{"formula": "electron-induced heterolytic cleavage ZrCl3Br → ZrCl3⁺ + Br⁻ in the gas phase", "xc": "ωB97M-V//ωB97X-D3(BJ)", "remark": "not checked against measurements", "0 K thermochemical limit for the reaction [eV]": 8.75}
{"formula": "gas-phase dissociative ionization e⁻ + Sn(CH2SiMe3)Cl3 → Sn(CH2SiMe3)Cl2⁺ + Cl + 2 e⁻", "xc": "PBE0-D3(BJ)//ωB97X-D3(BJ)", "remark": "not checked against measurements", "0 K thermochemical limit for the reaction [eV]": 11.00}